Compound; Space group; Case; Theory; Remark; Result
Al4GeO8; C2/m; gap: HSE06; the Bethe-Salpeter equation (on r²SCAN's bands); -; "binding energy of the lowest singlet exciton by the Bethe-Salpeter equation 0.869 eV; height of the first bright exciton above the lowest singlet 656 meV; separation of the lowest singlet from the first that isn't dark 656 meV; total oscillator strength of the first bright exciton 0.80 per nm³; best-polarised oscillator strength of the first bright exciton 2.4 per nm³; height of the lowest singlet exciton above the lowest triplet 234.4 meV"
RbPO₂NH; R3̄; -; r2SCAN; -; "elongation of the equilibrium shape 1.01; flatness of the equilibrium shape 1; share of the equilibrium shape on its main form of face 54 %; mean surface energy of the equilibrium shape 0.30 J/m²; formation energy of a 5 nm particle -1.646 eV per atom; sphericity of the equilibrium shape 0.919"
Mg₇PdSc₁₆O₃₂; P4̄3m; -; r²SCAN0; the magnetic order is undecided; "largest atomic moment 1.32 μB; magnetisation 0.03 T"
CaPdF₄; I4/mcm; -; G₀W₀@r²SCAN; -; theoretical band gap by G0W0 4.91 eV
Sc₂WRu₃; Cmmm; -; r2SCAN; -; volume 15.8 Å³/atom
Sc2CuGe; P21/m; (11-2) surface; r2SCAN; -; surface energy 1.22 J/m2
ordered Ag₂Sn₀.₂₅Ge₀.₇₅SeS₂; Cm; -; r²SCANh; -; volume 24.0 Å³/atom
Sc₇CrV₈O₃₂; C2; -; r2SCAN; the magnetic order is undecided; "largest atomic moment 2.39 μB; magnetisation 0.07 T; lead of parallel spins over the best other order 0.0 meV per magnetic atom"